Computed values

Calculations on a surface O atom (bonded to 2 Al, and to Si of the adsorbate; accepting an H bond from O; 0.1 Å above the adsorbate-free surface's top heavy atom) beside the adsorbed product of the step O-H* + Si(OEt)4 → O-Si(OEt)3* + EtOH on hydroxylated α-Al2O3(0001) (15.3 bridging OH/nm²) (surface coverage 0.73 nm⁻²) with r2SCAN on r2SCAN+rVV10 geometries (remark: the product may have lower forms) yield a ground-state Bader charge of O of -1.63 e and a q_Bader(O) with the core hole (hole charge included) of -0.93 e.
With r²SCAN, we obtain for a pair made of Mg substituting for Zn and the F interstitial in IGZO (InGaZnO4) (No. 10) (row-ordered Ga/Zn, charge state -1) an O Bader charge averaged over 3 atoms located 2.0 Å from the center of the defect of -1.34 e, a Bader charge of one Ga atom 2.5 Å from the defect center of 1.98 e, a Bader charge of one Zn atom 2.5 Å from the defect center of 1.38 e, a Bader charge of one O atom 2.7 Å from the defect center of -1.35 e, a Bader charge of one O atom 3.0 Å from the defect center of -1.37 e and an O Bader charge averaged over 3 atoms located 3.1 Å from the center of the defect of -1.28 e.
With r2SCAN on r2SCAN+rVV10 geometries, we obtain for an O atom (in C9H17HfN2O3; bonded to O and C; one of 2 alike) of the adsorbed product of the step O-Hf(C5H5)(NMe2)2* + O3 → O-Hf(NMe2)2(C5H5O3)* (earlier: HfCp(NMe2)3 binds at O-H and loses NMe2 as HNMe2) on hydroxylated (-111) surface of monoclinic HfO2 with 2.3 terminal and 2.3 bridging OH groups per nm² (surface coverage 0.76 nm⁻²) (remark: the product may have lower forms) a ground-state Bader charge of O of -0.53 e.
Calculations on a surface O atom (bonded to Si, and to Hf of the adsorbate; 0.4 Å below the adsorbate-free surface's top heavy atom) beside the adsorbed product of the step O-H* + Hf(NEtMe)4 → O-Hf(NEtMe)3* + HNEtMe on α-cristobalite SiO2(101) with 4.9 single silanols per nm² (coverage 0.61 per nm²) with r2SCAN on r2SCAN+rVV10 geometries (remark: the product may have lower forms) yield a ground-state Bader charge of O of -1.49 e and a q_Bader(O) with the core hole (hole charge included) of -0.84 e.